{"formula": "MgZnO2 (Pmc21) with 6.25% of the Mg sites occupied by Nb (1.3×10²¹ cm⁻³)", "case": "ordered-alloy model without spin-orbit coupling, periodic arrangement of neutral dopant atoms, undoped bulk r2SCAN cell dimensions", "xc": "HSE06 on r2SCAN geometries", "remark": "not checked against measurements", "mean energy of the majority-spin Nb d level in the conduction band relative to the VBM [eV]": 6.53, "lower edge of the majority-spin Nb d band in the conduction band relative to the VBM [eV]": 6.29, "top of the spin-majority Nb d-derived band in the CB, measured from the VBM [eV]": 6.96, "filling of the majority-spin niobium d level in the conduction band [%]": 0.0, "Nb contribution to the Nb d level in the conduction band, majority-spin channel [%]": 56}